PSi (P4<sub>2</sub>/m, #84) was studied in DFT-r2SCAN, where its R(58.4 nm) from TDDFT equals 5.5 %, its R(30.4 nm) from TDDFT equals 0.14 %, its TDDFT absorption depth at 58.4 nm equals 47.0 nm and its TDDFT absorption depth at 30.4 nm equals 317.4 nm.

Within DFT-r2SCAN, LuMgS<sub>4</sub>Y (Imma, #74) is found to have a R(58.4 nm) from TDDFT of 5.1 %, a R(30.4 nm) from TDDFT of 0.52 %, a TDDFT absorption depth at 58.4 nm of 26.3 nm and a TDDFT absorption depth at 30.4 nm of 28.8 nm.

Ir<sub>8</sub>LiNb (Cm, #8) was studied in DFT-r2SCAN, where its R(58.4 nm) from TDDFT equals 30.1 %, its R(30.4 nm) from TDDFT equals 2.95 %, its TDDFT absorption depth at 58.4 nm equals 4.1 nm and its TDDFT absorption depth at 30.4 nm equals 11.1 nm.

IrRe<sub>8</sub>W (Amm2, #38) was studied in DFT-r2SCAN, where its R(58.4 nm) from TDDFT equals 47.0 %, its R(30.4 nm) from TDDFT equals 0.33 %, its TDDFT absorption depth at 58.4 nm equals 4.1 nm and its TDDFT absorption depth at 30.4 nm equals 28.4 nm.

Al<sub>3</sub>Re<sub>4</sub>Ru (P4/mmm, #123) was studied in DFT-r2SCAN, where its R(58.4 nm) from TDDFT equals 28.2 %, its R(30.4 nm) from TDDFT equals 0.35 %, its TDDFT absorption depth at 58.4 nm equals 6.3 nm and its TDDFT absorption depth at 30.4 nm equals 41.4 nm.

Within DFT-r2SCAN, Al<sub>3</sub>GaS<sub>6</sub> (Pc, #7) is found to have a R(58.4 nm) from TDDFT of 8 %, a R(30.4 nm) from TDDFT of 0.20 %, a TDDFT absorption depth at 58.4 nm of 23.1 nm and a TDDFT absorption depth at 30.4 nm of 234.7 nm.

Within DFT-r2SCAN, MoOs<sub>3</sub>Si<sub>4</sub> (R3, #146) is found to have a R(58.4 nm) from TDDFT of 41.0 %, a R(30.4 nm) from TDDFT of 0.92 %, a TDDFT absorption depth at 58.4 nm of 7.4 nm and a TDDFT absorption depth at 30.4 nm of 19.7 nm.

Within DFT-r2SCAN, B<sub>6</sub>IrMo<sub>2</sub> (Cmcm, #63) is found to have a R(58.4 nm) from TDDFT of 40.1 %, a R(30.4 nm) from TDDFT of 1.33 %, a TDDFT absorption depth at 58.4 nm of 6.0 nm and a TDDFT absorption depth at 30.4 nm of 13.6 nm.

Within DFT-r2SCAN, WRuOs (Ama2) is found to have a R(58.4 nm) from TDDFT of 40.4 %, a R(30.4 nm) from TDDFT of 0.72 %, a TDDFT absorption depth at 58.4 nm of 4.1 nm and a TDDFT absorption depth at 30.4 nm of 16.9 nm.

MoOs<sub>4</sub>Ru<sub>3</sub> (P-6m2, #187) was studied in DFT-r2SCAN, where its R(58.4 nm) from TDDFT equals 39.3 %, its R(30.4 nm) from TDDFT equals 1.37 %, its TDDFT absorption depth at 58.4 nm equals 3.7 nm and its TDDFT absorption depth at 30.4 nm equals 14.5 nm.

Within DFT-r2SCAN, IrRe<sub>3</sub> (P6<sub>3</sub>/mmc, #194) is found to have a R(58.4 nm) from TDDFT of 45.6 %, a R(30.4 nm) from TDDFT of 0.59 %, a TDDFT absorption depth at 58.4 nm of 3.8 nm and a TDDFT absorption depth at 30.4 nm of 27.9 nm.

Within DFT-r2SCAN, Os<sub>2</sub>ReRu (P-6m2, #187) is found to have a R(58.4 nm) from TDDFT of 42.0 %, a R(30.4 nm) from TDDFT of 1.01 %, a TDDFT absorption depth at 58.4 nm of 3.6 nm and a TDDFT absorption depth at 30.4 nm of 23.3 nm.

Within DFT-r2SCAN, MoRe3B4 (P3m1) is found to have a R(58.4 nm) from TDDFT of 48.2 %, a R(30.4 nm) from TDDFT of 0.54 %, a TDDFT absorption depth at 58.4 nm of 5.0 nm and a TDDFT absorption depth at 30.4 nm of 23.9 nm.

RuOs3Si4 (R3) was studied in DFT-r2SCAN, where its R(58.4 nm) from TDDFT equals 38.0 %, its R(30.4 nm) from TDDFT equals 1.15 %, its TDDFT absorption depth at 58.4 nm equals 7.0 nm and its TDDFT absorption depth at 30.4 nm equals 23.6 nm.

Within DFT-r2SCAN, VP2 (C2/m) is found to have a R(58.4 nm) from TDDFT of 37.7 %, a R(30.4 nm) from TDDFT of 0.17 %, a TDDFT absorption depth at 58.4 nm of 12.6 nm and a TDDFT absorption depth at 30.4 nm of 55.7 nm.

Within DFT-r2SCAN, AlReRu (P4mm, #99) is found to have a R(58.4 nm) from TDDFT of 28.8 %, a R(30.4 nm) from TDDFT of 0.52 %, a TDDFT absorption depth at 58.4 nm of 5.9 nm and a TDDFT absorption depth at 30.4 nm of 29.9 nm.

Within DFT-r2SCAN, CMo<sub>2</sub>Os<sub>7</sub> (P-6m2, #187) is found to have a R(58.4 nm) from TDDFT of 41.7 %, a R(30.4 nm) from TDDFT of 1.4 %, a TDDFT absorption depth at 58.4 nm of 3.8 nm and a TDDFT absorption depth at 30.4 nm of 14.9 nm.

Within DFT-r2SCAN, B<sub>2</sub>C<sub>4</sub>W<sub>5</sub> (P6<sub>3</sub>/mmc, #194) is found to have a R(58.4 nm) from TDDFT of 42.3 %, a R(30.4 nm) from TDDFT of 0.51 %, a TDDFT absorption depth at 58.4 nm of 5.0 nm and a TDDFT absorption depth at 30.4 nm of 18.9 nm.

Re<sub>3</sub>RuW<sub>4</sub> (Im-3m, #229) was studied in DFT-r2SCAN, where its R(58.4 nm) from TDDFT equals 44.4 %, its R(30.4 nm) from TDDFT equals 0.47 %, its TDDFT absorption depth at 58.4 nm equals 4.4 nm and its TDDFT absorption depth at 30.4 nm equals 17.6 nm.

Be<sub>2</sub>IrW (Fm-3m, #225) was studied in DFT-r2SCAN, where its R(58.4 nm) from TDDFT equals 34.5 %, its R(30.4 nm) from TDDFT equals 1.04 %, its TDDFT absorption depth at 58.4 nm equals 6.0 nm and its TDDFT absorption depth at 30.4 nm equals 12.9 nm.

Within DFT-r2SCAN, Th<sub>4</sub>CHS (Imma, #74) is found to have a R(58.4 nm) from TDDFT of 6.5 %, a R(30.4 nm) from TDDFT of 1.21 %, a TDDFT absorption depth at 58.4 nm of 9.9 nm and a TDDFT absorption depth at 30.4 nm of 25.2 nm.

Within DFT-r2SCAN, B<sub>8</sub>ReW (P-6m2, #187) is found to have a R(58.4 nm) from TDDFT of 47.1 %, a R(30.4 nm) from TDDFT of 0.86 %, a TDDFT absorption depth at 58.4 nm of 6.1 nm and a TDDFT absorption depth at 30.4 nm of 37.2 nm.

wurtzite-derived BeCN<sub>2</sub> was studied in DFT (LDA), where its R(58.4 nm) from TDDFT equals 31.2 %, its R(30.4 nm) from TDDFT equals 3.01 %, its TDDFT absorption depth at 58.4 nm equals 4.5 nm and its TDDFT absorption depth at 30.4 nm equals 17.5 nm.

Within DFT-r2SCAN, AlLaS<sub>3</sub> (Pnma, #62) is found to have a R(58.4 nm) from TDDFT of 10.3 %, a R(30.4 nm) from TDDFT of 0.70 %, a TDDFT absorption depth at 58.4 nm of 11.0 nm and a TDDFT absorption depth at 30.4 nm of 80.7 nm.

Within DFT-r2SCAN, Al<sub>3</sub>S<sub>6</sub>Si (P-6, #174) is found to have a R(58.4 nm) from TDDFT of 6.6 %, a R(30.4 nm) from TDDFT of 0.18 %, a TDDFT absorption depth at 58.4 nm of 24.9 nm and a TDDFT absorption depth at 30.4 nm of 405.0 nm.

Ru2Ir3 (R-3m) was studied in DFT-r2SCAN, where its R(58.4 nm) from TDDFT equals 33.3 %, its R(30.4 nm) from TDDFT equals 2.07 %, its TDDFT absorption depth at 58.4 nm equals 3.5 nm and its TDDFT absorption depth at 30.4 nm equals 14.9 nm.

Within DFT-r2SCAN, WRu6Ir (P-6m2) is found to have a R(58.4 nm) from TDDFT of 34.6 %, a R(30.4 nm) from TDDFT of 0.94 %, a TDDFT absorption depth at 58.4 nm of 3.8 nm and a TDDFT absorption depth at 30.4 nm of 16.6 nm.

Within DFT-r2SCAN, Li<sub>2</sub>Si<sub>3</sub>Th<sub>2</sub> (Cmcm, #63) is found to have a R(58.4 nm) from TDDFT of 2.3 %, a R(30.4 nm) from TDDFT of 0.65 %, a TDDFT absorption depth at 58.4 nm of 21.3 nm and a TDDFT absorption depth at 30.4 nm of 43.2 nm.

Re7Ir (P63/mmc) was studied in DFT-r2SCAN, where its R(58.4 nm) from TDDFT equals 49.4 %, its R(30.4 nm) from TDDFT equals 0.39 %, its TDDFT absorption depth at 58.4 nm equals 3.8 nm and its TDDFT absorption depth at 30.4 nm equals 31.8 nm.